Computed values

| crystal | symmetry | functional | result |
|---|---|---|---|
| Ni₄Pt₅ | I4/mmm, No. 139 | r²SCAN+SOC | orbital moment of Ni for c-axis magnetisation 0.035 μ_B; m_orb(Ni) for M ∥ a 0.043 μ_B |
| BaFeAsO | P4/nmm, No. 129 | r²SCAN+SOC | orbital moment of O for c-axis magnetisation 0.019 μ_B |
| ScCrPt₄Ga₂ | P4/mmm, No. 123 | r²SCAN+SOC | orbital moment of Cr for c-axis magnetisation 0.063 μ_B; orbital moment of Pt for c-axis magnetisation 0.009 μ_B; m_orb(Cr) for M ∥ a 0.031 μ_B |
| manganese carbodiimide | R3̄m, No. 166 | r²SCAN+SOC | orbital moment of Mn for c-axis magnetisation 0.002 μ_B; m_orb(Mn) for M ∥ a 0.002 μ_B |
| FeCo₂Ni₉ | P4/mmm, No. 123 | r²SCAN+SOC | orbital moment of Fe for c-axis magnetisation 0.053 μ_B; m_orb(Fe) for M ∥ a 0.053 μ_B |
| TiCoPd | C2/m | r²SCAN+SOC | orbital moment μ_L of Ti for spins parallel to [0.21 0 1] -0.007 μ_B; orbital moment μ_L of Co for spins parallel to [0.21 0 1] 0.056 μ_B; orbital moment μ_L of Pd for spins parallel to [0.21 0 1] 0.003 μ_B |
| MnNi7Sb2As2 | I4/mmm | r²SCAN+SOC | orbital moment of Mn for c-axis magnetisation 0.017 μ_B; m_orb(Mn) for M ∥ a 0.015 μ_B |
| K₃Mn₂Cl₇ | I4/mmm, No. 139 | r²SCAN+SOC | orbital moment of Mn for c-axis magnetisation 0.005 μ_B; Mn orbital moment for magnetization along [1 1̄ 0] 0.005 μ_B |
| Hf₃NbFe₈ | R3m, No. 160 | r²SCAN+SOC | orbital moment of Nb for c-axis magnetisation -0.039 μ_B |
| Ca₃MnI₈ | R3̄m, No. 166 | r²SCAN+SOC | orbital moment μ_L of Mn for spins parallel to [−0.07 0.07 1] 0.026 μ_B; Mn orbital moment for magnetization along [110] 0.026 μ_B |
| NiMn2Te6 | P-31m | r²SCAN+SOC | orbital moment of Ni for c-axis magnetisation 0.003 μ_B; orbital moment of Te for c-axis magnetisation 0.028 μ_B; Ni orbital moment for magnetization along [1 1̄ 0] 0.003 μ_B; Mn orbital moment for magnetization along [1 1̄ 0] 0.050 μ_B; Te orbital moment for magnetization along [1 1̄ 0] 0.021 μ_B |
| CaMn₂Si₂ | I4/mmm, No. 139 | r²SCAN+SOC | orbital moment of Mn for c-axis magnetisation 0.011 μ_B; m_orb(Mn) for M ∥ a 0.013 μ_B |